compound & space group & system & method & formation energy before geometry optimization [eV] & change in total magnetization [Bohr magnetons] \\
\hline
tetragonal Cu$_2$InBS$_4$ & I$\bar{4}$, #82 & neutral S vacancy (VS), sulfur chemical potential at its upper limit & DFT (r2SCAN) & 3.95 & 0.0 \\